{"formula": "SnGe", "sg": "R3̄m", "xc": "LDA", "remark": "doubtful", "N(E) within ~0.2 eV of E_F [states/eV per atom]": 0.079}
{"formula": "TiRhAl₂", "sg": "R3̄m", "xc": "SCAN", "N(E) within ~0.2 eV of E_F [states/eV per atom]": 0.936, "mean Fermi speed [10⁵ m/s]": 3.139}